Calculations on LaCuAl6 [#123] with r2SCAN yield a mean Bader atomic volume of lanthanum of 23.4 Å³, a mean Bader atomic volume of copper of 24.6 Å³ and a mean Bader atomic volume of aluminum of 17.0 Å³. With r2SCAN, we obtain for HfCo2Zn [#123] a mean Bader atomic volume of hafnium of 12.7 Å³, a mean Bader atomic volume of cobalt of 14.0 Å³ and a mean Bader atomic volume of zinc of 13.0 Å³. Calculations on Pd5AgGe2 [#71] with r2SCAN yield a mean Bader atomic volume of palladium of 16.4 Å³, a mean Bader atomic volume of silver of 17.3 Å³ and a mean Bader atomic volume of germanium of 13.3 Å³. Calculations on BaPd6Ge4 [#187] with r2SCAN yield a mean Bader atomic volume of barium of 22.9 Å³, a mean Bader atomic volume of palladium of 17.7 Å³ and a mean Bader atomic volume of germanium of 15.4 Å³. Calculations on LaNi3Ga4 [#123] with r2SCAN yield a mean Bader atomic volume of lanthanum of 21.0 Å³, a mean Bader atomic volume of nickel of 15.7 Å³ and a mean Bader atomic volume of gallium of 15.6 Å³. With r2SCAN, we obtain for Ti5Ru4Cu [#123] a mean Bader atomic volume of titanium of 9.5 Å³, a mean Bader atomic volume of ruthenium of 19.9 Å³ and a mean Bader atomic volume of copper of 17.0 Å³. With r2SCAN, we obtain for Fe2Ru2Ir5 [#12] a mean Bader atomic volume of iron of 9.6 Å³, a mean Bader atomic volume of ruthenium of 13.2 Å³ and a mean Bader atomic volume of iridium of 15.4 Å³. With r2SCAN+rVV10, we obtain for RbY3Ag2Te6 [#12] a mean Bader atomic volume of rubidium of 28.8 Å³, a mean Bader atomic volume of silver of 27.1 Å³, a mean Bader atomic volume of yttrium of 16.5 Å³ and a mean Bader atomic volume of tellurium of 47.3 Å³. Calculations on Ho2Se3 [#70] with r2SCAN+rVV10 yield a mean Bader atomic volume of holmium of 15.8 Å³ and a mean Bader atomic volume of selenium of 35.7 Å³. Calculations on Ti5WC5 [#12] with r2SCAN yield a mean Bader atomic volume of titanium of 9.7 Å³, a mean Bader atomic volume of tungsten of 11.3 Å³ and a mean Bader atomic volume of carbon of 12.3 Å³. With r2SCAN, we obtain for Ba2LaTeO6 [#87] a mean Bader atomic volume of barium of 24.3 Å³, a mean Bader atomic volume of lanthanum of 17.7 Å³, a mean Bader atomic volume of tellurium of 11.2 Å³ and a mean Bader atomic volume of oxygen of 14.9 Å³. Calculations on C8H15NO6 [#1] with r2SCAN+rVV10 yield a mean Bader atomic volume of carbon of 7.0 Å³, a mean Bader atomic volume of hydrogen of 5.2 Å³, a mean Bader atomic volume of oxygen of 16.5 Å³ and a mean Bader atomic volume of nitrogen of 12.2 Å³.